- PbTe$_{5}$O$_{11}$ (#15): DFT (r2SCAN) electrons per atom (filled shells, Te 5p) 1.9, band centre from the valence band top (filled shells, Te 5p) -4.33 eV, electrons per atom (filled shells, O 2p) 5.0, band centre from the valence band top (filled shells, O 2p) -2.79 eV
- La$_{3}$BeScS$_{7}$ (#173): DFT (r2SCAN) electrons per atom (filled shells, La 5d) 1.7, electrons per atom (filled shells, La 4f) 0.2, band centre from the valence band top (filled shells, La 4f) -1.32 eV, electrons per atom (filled shells, Sc 3d) 1.7, electrons per atom (filled shells, S 3p) 4.7, band centre from the valence band top (filled shells, S 3p) -1.96 eV
- MgAg$_{4}$Zn$_{8}$ (#25): DFT (r2SCAN) electrons per atom (filled shells, Ag 4d) 9.9, band centre from the Fermi level (filled shells, Ag 4d) -5.39 eV, electrons per atom (filled shells, Zn 3d) 10, band centre from the Fermi level (filled shells, Zn 3d) -7.76 eV
- La$_{3}$Co$_{2}$In$_{3}$ (#189): DFT (r2SCAN) electrons per atom (filled shells, In 5s) 1.2, band centre from the Fermi level (filled shells, In 5s) -5.41 eV, electrons per atom (filled shells, In 5p) 2.0, band centre from the Fermi level (filled shells, In 5p) -1.84 eV